monoclinic hafnium dioxide in P2₁/c, carbon substitutional on oxygen next to a carbon substitutional on oxygen (C_{O}–C_{O}), O site (4 × Hf, 2.14–2.25 Å) + O site (3 × Hf, 2.04–2.14 Å), q = -2 | DFT (r2SCAN) | Hf QTAIM charge (single atom, 2.0 Å from the defect centre, lower-valued of 2 site types there): 2.37 e | q_Bader(Hf) for one atom 2.0 Å from the defect center (higher of 2 distinct values at this distance): 2.43 e | atoms-in-molecules (AIM) charge of one hafnium atom 2.4 Å from the defect's center: 2.54 e | atoms-in-molecules (AIM) charge of one oxygen atom 2.6 Å from the defect's center: -1.34 e | atoms-in-molecules (AIM) charge of one oxygen atom 2.8 Å from the defect's center: -1.36 e | atoms-in-molecules (AIM) charge of one hafnium atom 2.8 Å from the defect's center: 2.41 e